LDA predicts that cubic sulphur (space group Pm-3m) has a compression modulus of 102 GPa. In the lab, S (orthorhombic, Fddd) shows a bulk modulus of 7.61 GPa.
PBE gives the (010) surface of Pb2SnSe2Te (space group Imm2) (6.2 Å film) a CBM depth below vacuum of 3.19 eV.
LDA predicts that bismuth incorporated on the mercury sublattice (site 1 of 3) in monoclinic Cd3Hg3STe5 (space group Cm) (1 out of 9) (remark: doubtful: it includes the strain energy of another functional's geometry) has a ΔE_sub of 0.81 eV.
PET-OMAD-S (machine-learned potential) predicts that rhombohedral ordered Na0.5Li0.5Cl (space group R-3m) has a heat of formation of -1.84 eV atom⁻¹.
PBEsol gives a (11-20)-oriented α-bismuth surface (t_film = 6.8 Å) a ⟨d_NN⟩ of 2.927 Å, a separation of the film's two opposite outermost atomic planes of 4.276 Å and a min. internuclear distance of 2.843 Å.
HSE06@PBE gives orthorhombic Cd4HgSe2Te3 (space group Imm2) a theoretical maximum bandgap in the neighbourhood of the Fermi energy of 0.816 eV and a theoretical energy gap between occupied and unoccupied states of 0.816 eV.
HSE06@PBE predicts that indium incorporated on the gallium sublattice (site 2 of 2) in orthorhombic ordered Ga0.75Al0.25As (space group Pmm2) (1 out of 12) has a theoretical maximum bandgap in the neighbourhood of the Fermi energy of 1.375 eV and a theoretical energy gap between occupied and unoccupied states of 1.375 eV. In the lab, Ga0.75Al0.25As (alloy, F-43m) shows a band gap of 1.81 eV (film, 300 K, direct, reflectivity).
PBE predicts that a (100)-oriented orthorhombic ordered Hf0.75Zr0.25N surface (space group Imm2) (t_film = 7.9 Å) has a ⟨d_NN⟩ of 2.168 Å, a separation of the film's two opposite outermost atomic planes of 6.303 Å and a min. internuclear distance of 2.066 Å.
PBEsol+D3(BJ) predicts that a (0001)-oriented trigonal tellurium surface (space group P3121) (t_film = 6.0 Å) has a CBM depth below vacuum of 4.98 eV. As measured, Te (P3121) has an electron affinity of 4.6 eV.
PBEsol gives In2AlSb3 (space group P3m1) (remark: doubtful: the gap is so narrow that the bands may be crossed or inverted) a theoretical direct gap E_g,dir of 0.132 eV.
optB88-vdW predicts that a 2D sheet of α-stannous oxide (layer count 1) has a CBM depth below vacuum of 2.46 eV. As measured, SnO (P4/nmm) has an electron affinity of 3.8 eV (printed film about 4 nm thick, UPS).
PBE0+D3(BJ)-ATM predicts that a (010)-oriented monoclinic NbVO5 surface (space group Cm) (t_film = 5.5 Å) has a CBM depth below vacuum of 3.97 eV.
AM05 predicts that a (100)-oriented tetragonal LaPd2Sb2 surface (space group P4/nmm) (t_film = 7.0 Å) has a WF of 3.88 eV.
r2SCAN gives a neutral O vacancy (next to 1 Ge) in Ba2ZnGe2O7 (space group P-421m) (24-atom cell, from the pure elements) an energy of formation of 3.62 eV.
SCAN gives a sheet of BiSb3Se4Te2 (space group Pm) (1 layer) a m_h* (harmonic average over directions) of 0.703 m_0.
PET-MAD-S 1.6 (machine-learned potential) predicts that hexagonal ordered TiTe0.25S0.75 (space group P-6m2) has a compression modulus of 117 GPa.
PBE predicts that a (0001)-oriented corundum-type indium(III) oxide surface (space group R-3c) (t_film = 9.7 Å) has an ionisation energy of 6.48 eV. Experiment gives In2O3 (Ia-3) an ionisation energy of 8.15 eV.
r2SCAN+D3(BJ)-ATM gives monoclinic MgZn5GaAl3O12 (space group Cm) (remark: doubtful: it includes the strain energy of another functional's geometry) a Zn6GaAl3O12–Mg6GaAl3O12 mixing energy (Cm endmembers as reference) of 0.260 meV/atom.
LDA gives a (110)-oriented cubic thallium(I) iodide surface (t_film = 11.9 Å) a CBM depth below vacuum of 4.04 eV. In the lab, TlI (Cmcm) shows an electron affinity of 3 eV (p-type).
PBEsol gives a (0001)-oriented hexagonal Mn3Sn surface (space group P63/mmc) (t_film = 4.2 Å) a ⟨d_NN⟩ of 2.542 Å, a separation of the film's two opposite outermost atomic planes of 2.991 Å and a min. internuclear distance of 2.475 Å.
r2SCAN gives Zr substituting for Sc (site 1 of 2) in GaSc3O6 (space group R-3) (1 in 12) a theoretical maximum bandgap in the neighbourhood of the Fermi energy of 4.746 eV and a theoretical energy gap between occupied and unoccupied states of 0.000 eV.
PBEsol gives a (11-20)-oriented trigonal Pt2NiCuAl5 surface (space group P3m1) (t_film = 4.0 Å) a density of electronic states g(E) within roughly 0.2 eV on either side of the Fermi level of 0.539 states/eV per atom.
PBE predicts that a (100)-oriented orthorhombic Ni2AlSb surface (space group Pmn21) (t_film = 7.7 Å) has a surface energy per unit area of 1.20 J m-2.
vdW-DF-cx predicts that a sheet of Ti2Sn3S10 (space group C2/m) (1 layer) has an ionisation energy of 6.45 eV.